Calculated properties

amorphous InGaZnO4, O atom (bonded to 1 In, 1 Ga and 2 Zn; 2.90 Å from the defect) at an O vacancy holding one H (charge +1; as H on metal; the missing O was bonded to 3 In and 1 Zn; nearest metals In at 2.1 Å, In at 2.3 Å, In at 2.4 Å, Zn at 2.4 Å and Zn at 3.0 Å) / HSE06 on r²SCAN geometries (remark: such values missed their lab check; a learned potential made the glass) / quadrupole coupling C_Q of ¹⁷O: 4.20 MHz